DFT results

Q: What does DFT (r2SCAN) give for Ta2TiNb3W8Cr2 (Pm)?
A: The density is 14.73 g/cm3, the avg. NN distance rNN is 2.656 Å, the length of lattice vector a is 7.746 Å, the cell parameter along the b axis is 4.493 Å, the unit-cell parameter c is 7.782 Å and the lattice angle β of the conventional cell is 109.5 °.

Q: What does HSE06+D3 give for In2Al3GaTe5Se (Cm)?
A: The density is 4.718 g/cm3, the avg. NN distance rNN is 2.610 Å, the length of lattice vector a is 18.11 Å, the cell parameter along the b axis is 4.106 Å, the unit-cell parameter c is 10.76 Å and the lattice angle β of the conventional cell is 105.2 °.